Calculated properties

Formula & Space group & Functional & Remark & Result \\
\hline
Ag3AsSe3 & R3c & r2SCAN meta-GGA & has imaginary modes & wavenumber of the most imaginary phonon mode -15 cm-1; frequency of the highest phonon mode 248 cm-1 \\
Ba3RuO6 & P21/c & r2SCAN meta-GGA & has imaginary modes & wavenumber of the most imaginary phonon mode -33 cm-1 \\
Tl3FeCl5 & I422 & r²SCAN+U+rVV10 & has imaginary modes & wavenumber of the most imaginary phonon mode -30 cm-1; frequency of the highest phonon mode 320 cm-1; highest longitudinal-optic mode frequency at the Brillouin zone centre 316 cm-1 \\
Bi4MnSe7 & Cm, No. 8 & r²SCAN+rVV10 & has imaginary modes & wavenumber of the most imaginary phonon mode -10 cm-1; frequency of the highest phonon mode 223 cm-1; highest longitudinal-optic mode frequency at the Brillouin zone centre 223 cm-1 \\
FO4Sb3 & P2/c, No. 13 & r2SCAN meta-GGA & has imaginary modes & wavenumber of the most imaginary phonon mode -40 cm-1; frequency of the highest phonon mode 796 cm-1; highest longitudinal-optic mode frequency at the Brillouin zone centre 792 cm-1 \\
Nb3O24P6Zr & R3, No. 146 & r2SCAN meta-GGA & has imaginary modes & wavenumber of the most imaginary phonon mode -201 cm-1 \\
C2H18N8O8P2 & P-1, No. 2 & r²SCAN+rVV10 & has imaginary modes & wavenumber of the most imaginary phonon mode -727 cm-1; frequency of the highest phonon mode 3594 cm-1; highest longitudinal-optic mode frequency at the Brillouin zone centre 3593 cm-1 \\
strontium zinc tungstate & I4/m, No. 87 & r2SCAN meta-GGA & has imaginary modes & wavenumber of the most imaginary phonon mode -18 cm-1; frequency of the highest phonon mode 846 cm-1 \\